DFT results

Rb2CaThO4 [P2/m], +1.2% biaxial strain in the (010) plane; DFT (r2SCAN); elastic strain energy 2.309 meV/atom; direction-averaged in-plane stress σ_ip (positive for tension) 1.639 GPa
trigonal HgMgS2 [No. 156], +1.5% [1-100] uniaxial strain; DFT (PBEsol); elastic strain energy 0.791 meV/atom; σ (uniaxial, tension positive) 0.719 GPa